Within r2SCAN+rVV10, a (010) slab of scandium bismuth telluride Sc3Bi2Te (C2/m) (top layer Sc2BiTe, then Sc2Bi2) is found to have a half the trace of the surface stress tensor (tensile positive) of 1.0 N/m.